Calculated properties

wurtzite ZnO alloyed with Be at 25% of the cation sites ((0001) film, biaxial strain ε = -1%, one quasi-random cation arrangement in a Zn36Be12O48 cell) was studied in r2SCAN+rVV10, where its volume per cation equals 20.33 Å3, its axial ratio equals 1.642, its average internal structural parameter u equals 0.3759 and its average in-plane normal stress, (σ1 + σ2)/2, tension positive equals -2.8 GPa.
wurtzite Al0.67Sc0.33N with Ca on 12.5% of the cation sites and compensating vacancies on 4.17% of the N sites (stress-free, one quasi-random Al26Sc16Ca6N46 cell, lowest unconstrained path found for polarization reversal in 48 formula units) was studied in r2SCAN+rVV10, where its transition-state cell volume normalized per cation site equals 23.58 Å3, its transition-state c/a ratio equals 1.296 and its computed band gap Eg (at the transition state) equals 1.66 eV.
polar orthorhombic (Pca21) Hf0.5Zr0.5O2 with Dy on 6.25% of the cation sites and compensating vacancies on 1.56% of the O sites (stress-free, one quasi-random Hf15Zr15Dy2O63 cell, uniform polarization reversal through the tetragonal structure) was studied in r2SCAN+rVV10 (remark: 4f levels left out), where its transition-state cell volume normalized per cation site equals 33.86 Å3 and its computed band gap Eg (at the transition state) equals 4.16 eV.
Within r2SCAN+rVV10, titanium-doped Hf0.5Zr0.5O2 in the polar Pca2_1 phase, Ti on 6.25% of cation sites ((111) thin film, in-plane biaxial strain -2%, one Hf15Zr15Ti2O64 quasirandom supercell, homogeneous ferroelectric switching along the polar/spacer layer-exchange path) is found to have a transition-state cell volume normalized per cation site of 33.16 Å3 and a computed band gap Eg (at the transition state) of 3.47 eV.
La-doped tetragonal (P42/nmc) HfO2 with La on 6.25% of cation sites and compensating vacancies on 1.56% of O sites (εxx = εyy = -1% referred to the polar phase's (001) plane, this phase's own lowest-energy orientation, one SQS realization, Hf30La2O63) was studied in r2SCAN+rVV10 (remark: the tetragonal cell is distorted, and is tetragonal only on average), where its volume per cation equals 33.45 Å3 and its average in-plane normal stress, (σ1 + σ2)/2, tension positive equals -5.0 GPa.
Hf0.5Zr0.5O2 (polar orthorhombic Pca2₁) doped with Y on 12.5% of the cation sublattice and charge-balanced by vacancies on 3.12% of O sites (cell relaxed to zero stress, single Hf14Zr14Y4O62 SQS, all units switched together through Pbcm, oxygen penetrating the cation planes) was studied in r2SCAN+rVV10, where its transition-state cell volume normalized per cation site equals 33.71 Å3 and its computed band gap Eg (at the transition state) equals 3.71 eV.
Gd,Ce-codoped t-ZrO2 (P42/nmc) with 12.5% Gd and 6.25% Ce on the cation sublattice and 3.12% of O sites vacant for charge compensation (unstressed, disorder represented by a single Zr26Gd4Ce2O62 quasirandom cell) was studied in r2SCAN+rVV10, where its volume per cation equals 34.58 Å3.
Within r2SCAN+rVV10, antipolar orthorhombic (Pbca) Hf0.5Zr0.5O2 with Ce on 6.25% of the cation sites (clamped to the polar phase's (111) plane at +3% biaxial strain, in its own lowest orientation, one quasi-random Hf15Zr15Ce2O64 cell) is found to have a volume per cation of 34.96 Å3 and an average in-plane normal stress, (σ1 + σ2)/2, tension positive of 10.6 GPa.
In-substituted Al0.75Sc0.25N in the layered hexagonal phase, kept flat, with In at 8.33% cation-site occupancy (unstressed, disorder represented by a single Al32Sc12In4N48 quasirandom cell) was studied in r2SCAN+rVV10, where its volume per cation equals 22.03 Å3 and its axial ratio equals 1.260.
wurtzite Al0.67Sc0.33N with La on 8.33% of the cation sites ((0001) film at +2% biaxial strain, one quasi-random Al28Sc16La4N48 cell, lowest unconstrained path found for polarization reversal in 48 formula units) was studied in r2SCAN+rVV10, where its transition-state cell volume normalized per cation site equals 24.82 Å3, its transition-state c/a ratio equals 1.463 and its computed band gap Eg (at the transition state) equals 2.57 eV.
polar orthorhombic (Pca21) ZrO2 with Ge on 6.25% of the cation sites ((001) film at -2% biaxial strain, one quasi-random Zr30Ge2O64 cell, uniform polarization reversal through the tetragonal structure) was studied in r2SCAN+rVV10, where its transition-state cell volume normalized per cation site equals 32.96 Å3 and its computed band gap Eg (at the transition state) equals 4.43 eV.
the antipolar Pbca phase of HfO2 with Al substituted on 6.25% of the cation sites and 1.56% of the O sites vacant for charge compensation (εxx = εyy = -2% referred to the polar phase's (111) plane, this phase's own lowest-energy orientation, one SQS realization, Hf30Al2O63) was studied in r2SCAN+rVV10, where its volume per cation equals 31.76 Å3 and its average in-plane normal stress, (σ1 + σ2)/2, tension positive equals -8.0 GPa.
Within r2SCAN+rVV10, rock salt AlN with Y on 41.7% of the cation sites (stress-free, one quasi-random Al28Y20N48 cell) is found to have a volume per cation of 23.35 Å3.
Within r2SCAN+rVV10, sphalerite-type GaN with In occupying 16.7% of the cation sublattice (unstressed, disorder represented by a single Ga40In8N48 quasirandom cell) is found to have a volume per cation of 23.86 Å3.
Hf0.5Zr0.5O2 (polar orthorhombic Pca2₁) doped with Tb on 12.5% of the cation sublattice and charge-balanced by vacancies on 3.12% of O sites (unstressed, disorder represented by a single Hf14Zr14Tb4O62 quasirandom cell) was studied in r2SCAN+rVV10, where its volume per cation equals 34.33 Å3 and its average anion off-centring along the polar direction, relative to the fluorite sites equals 0.238 Å.
Hf0.5Zr0.5O2 (polar orthorhombic Pca2₁) doped with La on 12.5% of the cation sublattice and charge-balanced by vacancies on 3.12% of O sites (zero stress, one Hf14Zr14La4O62 SQS supercell, best unconstrained minimum-energy path found for switching 32 f.u.) was studied in r2SCAN+rVV10, where its transition-state cell volume normalized per cation site equals 35.18 Å3 and its computed band gap Eg (at the transition state) equals 3.85 eV.
Within r2SCAN+rVV10, Hf0.5Zr0.5O2 (polar orthorhombic Pca2₁) doped with Mg on 3.12% of the cation sublattice and charge-balanced by vacancies on 1.56% of O sites ((111) film, εxx = εyy = 0%, single SQS cell (Zr16Hf15MgO63), lowest unconstrained switching pathway found, 32 f.u. switched) is found to have a transition-state cell volume normalized per cation site of 33.43 Å3 and a computed band gap Eg (at the transition state) of 4.52 eV.
wz-Al0.75Sc0.25N with Hf and compensating vacancies on 6.25% and 2.08% of the cation lattice sites, respectively ((0001) film, biaxial strain ε = -3%, one quasi-random cation arrangement in an Al32Sc12Hf3N48 cell) was studied in r2SCAN+rVV10, where its volume per cation equals 22.23 Å3, its axial ratio equals 1.603, its average internal structural parameter u equals 0.3890 and its average in-plane normal stress, (σ1 + σ2)/2, tension positive equals -10.3 GPa.
Hf0.5Zr0.5O2 (polar orthorhombic Pca2₁) doped with La on 6.25% of the cation sublattice and charge-balanced by vacancies on 1.56% of O sites ((111) film, biaxial strain ε = 0%, one quasi-random cation arrangement in a Hf15Zr15La2O63 cell) was studied in r2SCAN+rVV10, where its volume per cation equals 34.19 Å3, its average anion off-centring along the polar direction, relative to the fluorite sites equals 0.277 Å and its average in-plane normal stress, (σ1 + σ2)/2, tension positive equals 0.2 GPa.
the polar Pca2₁ phase of ZrO2 with 6.25 cat.% La and compensating vacancies on 1.56% of O sites, the La filling adjacent cation planes perpendicular to b in turn (zero stress, Zr30La2O63 supercell, homogeneous polarization switching via the tetragonal phase) was studied in r2SCAN+rVV10, where its transition-state cell volume normalized per cation site equals 34.67 Å3 and its computed band gap Eg (at the transition state) equals 4.12 eV.
Within r2SCAN+rVV10, ZrO2 with the monoclinic P21/c structure, Y acceptors on 12.5% of the cation sublattice, O-site vacancies (3.12%) providing charge compensation (εxx = εyy = +2% referred to the polar phase's (001) plane, this phase's own lowest-energy orientation, one SQS realization, Zr28Y4O62) is found to have a volume per cation of 35.87 Å3 and an average in-plane normal stress, (σ1 + σ2)/2, tension positive of 0.7 GPa.
Within r2SCAN+rVV10, silicon-doped HfO2 in the polar Pca2_1 phase, Si on 6.25% of cation sites ((001) film, biaxial strain ε = -2%, one quasi-random cation arrangement in a Hf30Si2O64 cell) is found to have a volume per cation of 32.08 Å3, an average anion off-centring along the polar direction, relative to the fluorite sites of 0.254 Å and an average in-plane normal stress, (σ1 + σ2)/2, tension positive of -8.5 GPa.
Within r2SCAN+rVV10, HfO2:(Ga,Nb) in the polar Pca2₁ phase, on 12.5% and 12.5% of cation sites respectively (zero stress, one Hf24Ga4Nb4O64 SQS supercell, best unconstrained minimum-energy path found for switching 32 f.u.) (remark: the saddle is unconfirmed) is found to have a transition-state cell volume normalized per cation site of 33.01 Å3 and a computed band gap Eg (at the transition state) of 3.69 eV.
Hf0.5Zr0.5O2 (Pca2₁) ((111) film, εxx = εyy = -2%, single SQS cell (Hf16Zr16O64), lowest unconstrained switching pathway found, 32 f.u. switched) was studied in r2SCAN+rVV10, where its transition-state cell volume normalized per cation site equals 32.93 Å3 and its computed band gap Eg (at the transition state) equals 4.67 eV.
wurtzite GaN with Gd on 50% of the cation sites (stress-free, one quasi-random Ga24Gd24N48 cell, lowest unconstrained path found for polarization reversal in 48 formula units) was studied in r2SCAN+rVV10 (remark: 4f levels left out), where its transition-state cell volume normalized per cation site equals 29.64 Å3, its transition-state c/a ratio equals 1.469 and its computed band gap Eg (at the transition state) equals 1.81 eV.
Zn-doped tetragonal (P42/nmc) ZrO2 with Zn on 3.12% of cation sites and compensating vacancies on 1.56% of O sites (unstressed, disorder represented by a single Zr31ZnO63 quasirandom cell) was studied in r2SCAN+rVV10, where its volume per cation equals 33.54 Å3.
ZrO2 (polar orthorhombic Pca2₁) doped with Ca on 3.12% of the cation sublattice and charge-balanced by vacancies on 1.56% of O sites ((111) thin film, in-plane biaxial strain 0%, one Zr31CaO63 quasirandom supercell, homogeneous ferroelectric switching along the polar/spacer layer-exchange path) was studied in r2SCAN+rVV10, where its transition-state cell volume normalized per cation site equals 34.08 Å3 and its computed band gap Eg (at the transition state) equals 4.17 eV.
Sc-substituted AlN in the layered hexagonal phase, kept flat, with Sc at 8.33% cation-site occupancy (wz (0001) in-plane lattice, ε∥ = -3%, 1 SQS, Al44Sc4N48) was studied in r2SCAN+rVV10, where its volume per cation equals 18.49 Å3, its axial ratio equals 1.509 and its average in-plane normal stress, (σ1 + σ2)/2, tension positive equals -58.6 GPa.
Within r2SCAN+rVV10, polar orthorhombic (space group No. 29) HfO2 co-substituted with Gd (6.25% of cation sites) and Si (3.12% of cation sites) plus compensating O-site vacancies (1.56% of O sites) (cell relaxed to zero stress, single Hf29Gd2SiO63 SQS, all units switched together through Pbcm, oxygen penetrating the cation planes) (remark: 4f levels left out) is found to have a transition-state cell volume normalized per cation site of 32.69 Å3 and a computed band gap Eg (at the transition state) of 4.21 eV.
Within r2SCAN+rVV10, Y-substituted Al0.75Sc0.25N in the layered hexagonal phase, kept flat, with Y at 16.7% cation-site occupancy (wz (0001) in-plane lattice, ε∥ = +3%, 1 SQS, Al28Sc12Y8N48) is found to have a volume per cation of 23.26 Å3, an axial ratio of 1.306 and an average in-plane normal stress, (σ1 + σ2)/2, tension positive of -6.0 GPa.
wurtzite AlN alloyed with Gd at 4.17% of the cation sites (zero stress, one Al46Gd2N48 SQS supercell, best unconstrained minimum-energy path found for switching 48 f.u.) was studied in r2SCAN+rVV10 (remark: 4f levels left out), where its transition-state cell volume normalized per cation site equals 21.74 Å3, its transition-state c/a ratio equals 1.618 and its computed band gap Eg (at the transition state) equals 4.08 eV.
wurtzite AlN with Mg on 16.7% of the cation sites and Ta on 8.33% of the cation sites ((0001) film at 0% biaxial strain, one quasi-random Al36Mg8Ta4N48 cell) was studied in r2SCAN+rVV10, where its volume per cation equals 21.99 Å3, its axial ratio equals 1.580, its average internal structural parameter u equals 0.3846 and its average in-plane normal stress, (σ1 + σ2)/2, tension positive equals 0.0 GPa.